Crystal	Space group	Case	Functional	Result
SnPtS4	No. 12	-	rSCAN	hole mass (harmonic mean over directions) 0.595 m_e
ZnSnBi2	No. 160	(11-20) slab, 4.6 Å slab	PBE+D3(BJ)	electron affinity 3.86 eV